PtPdGeSi (space group No. 99) / LDA / lowest optical-branch frequency at the BZ center (negative for an imaginary mode) 108.1 cm-1
Ga4P3Bi (space group I-42m) / GFN1-xTB (tight binding) / lowest optical-branch frequency at the BZ center (negative for an imaginary mode) 57.83 cm-1
Na3MnCl5 (space group I4/mcm) / PBEsol / lowest optical-branch frequency at the BZ center (negative for an imaginary mode) -72.11 cm-1
CaCoIn (space group Pnma) / PBEsol / lowest optical-branch frequency at the BZ center (negative for an imaginary mode) 69.76 cm-1
SrMnWO6 (space group P312) / PBEsol / lowest optical-branch frequency at the BZ center (negative for an imaginary mode) 73.93 cm-1
Ba4W2SO7 (space group C2/m) / PBEsol / lowest optical-branch frequency at the BZ center (negative for an imaginary mode) 78.81 cm-1
Ti5TaPt6 (space group Cmmm) / PET-OMat-S (machine-learned potential) / lowest optical-branch frequency at the BZ center (negative for an imaginary mode) 68.96 cm-1
C$_{2}$H$_{4}$Bi$_{4}$ (space group No. 9) / rVV10 / lowest optical-branch frequency at the BZ center (negative for an imaginary mode) 16.43 cm-1
Al$_{5}$PAs$_{4}$ (space group No. 44) / MACE-MPA-0 (machine-learned potential) / lowest optical-branch frequency at the BZ center (negative for an imaginary mode) 78.01 cm-1
MgWO$_{4}$ (space group No. 88) / r2SCAN / lowest optical-branch frequency at the BZ center (negative for an imaginary mode) 75.87 cm-1
HfTiMoPd (space group No. 99) / PBEsol / lowest optical-branch frequency at the BZ center (negative for an imaginary mode) 102.4 cm-1
Ga$_{3}$AlNP$_{3}$ (space group No. 38) / PBEsol / lowest optical-branch frequency at the BZ center (negative for an imaginary mode) 76.43 cm-1
V$_{3}$Si$_{5}$C$_{8}$ (space group No. 156) / PET-OMat-S (machine-learned potential) / lowest optical-branch frequency at the BZ center (negative for an imaginary mode) 60.72 cm-1
CsMg$_{2}$Zn$_{2}$As$_{3}$ (space group No. 47) / SevenNet-l3i5 (machine-learned potential) / lowest optical-branch frequency at the BZ center (negative for an imaginary mode) 34.95 cm-1
TaZnGa$_{2}$ (space group No. 123) / MACE-MPA-0 (machine-learned potential) / lowest optical-branch frequency at the BZ center (negative for an imaginary mode) 111.7 cm-1
Ni5AgCu4Sn2 (space group Cm) / MACE-MPA-0 (machine-learned potential) / lowest optical-branch frequency at the BZ center (negative for an imaginary mode) -34.49 cm-1
Hf$_{5}$NbCo$_{4}$ (space group No. 123) / PET-OMat-S (machine-learned potential) / lowest optical-branch frequency at the BZ center (negative for an imaginary mode) 41.01 cm-1
Ti2Co3Zn (space group R-3m) / PBEsol / lowest optical-branch frequency at the BZ center (negative for an imaginary mode) -77.43 cm-1
Rb4HgP2 (space group R-3m) / PBEsol / lowest optical-branch frequency at the BZ center (negative for an imaginary mode) 39.11 cm-1
half-Heusler ZrPdPb / EAM (force field) / lowest optical-branch frequency at the BZ center (negative for an imaginary mode) 114.1 cm-1
Co4Cu5 (space group I4/mmm) / MACE-MPA-0 (machine-learned potential) / lowest optical-branch frequency at the BZ center (negative for an imaginary mode) 128.8 cm-1
C15 ZrCr$_{2}$ (space group No. 227) / MACE-MPA-0 (machine-learned potential) / lowest optical-branch frequency at the BZ center (negative for an imaginary mode) 177.4 cm-1
Ti$_{3}$NbRu$_{3}$Co (space group No. 99) / MACE-MPA-0 (machine-learned potential) / lowest optical-branch frequency at the BZ center (negative for an imaginary mode) 61.03 cm-1
CsKZnPb (space group Ama2) / PET-OMat-S (machine-learned potential) / lowest optical-branch frequency at the BZ center (negative for an imaginary mode) 28.06 cm-1
La$_{4}$SnSiGe$_{4}$ (space group No. 83) / PET-OMat-S (machine-learned potential) / lowest optical-branch frequency at the BZ center (negative for an imaginary mode) -61.75 cm-1
Ba$_{2}$Na$_{4}$Sn$_{2}$SeS$_{5}$Te$_{2}$ (space group No. 8) / PET-OMat-S+D3(BJ) (machine-learned potential) / lowest optical-branch frequency at the BZ center (negative for an imaginary mode) 33.24 cm-1
TiZnIn$_{2}$ (space group No. 123) / HSE03 / lowest optical-branch frequency at the BZ center (negative for an imaginary mode) 99.27 cm-1
Ga$_{4}$AlInN$_{6}$ (space group No. 65) / GFN1-xTB (tight binding) / lowest optical-branch frequency at the BZ center (negative for an imaginary mode) 55.28 cm-1
ScAgOSe (space group No. 129) / SevenNet-l3i5 (machine-learned potential) / lowest optical-branch frequency at the BZ center (negative for an imaginary mode) -45.56 cm-1
GeC (space group No. 194) / GFN1-xTB (tight binding) (remark: doubtful: it relaxed to a cell whose proportions differ from the given one's by over 8%) / lowest optical-branch frequency at the BZ center (negative for an imaginary mode) 19.25 cm-1
Rb$_{5}$CuBiP (space group No. 160) / SevenNet-l3i5 (machine-learned potential) / lowest optical-branch frequency at the BZ center (negative for an imaginary mode) 36.46 cm-1
V$_{4}$Fe$_{2}$NiPtSn$_{4}$ (space group No. 82) / PBEsol / lowest optical-branch frequency at the BZ center (negative for an imaginary mode) 71.45 cm-1